[HSE06 hybrid DFT] Al1 As2 Ga4 N3 [P1, No. 1] (remark: doubtful: it includes the strain energy of another functional's geometry): Ga4AlN5–Ga4AlAs5 mixing energy (I-4 endmembers as reference) = 222.7 meV per atom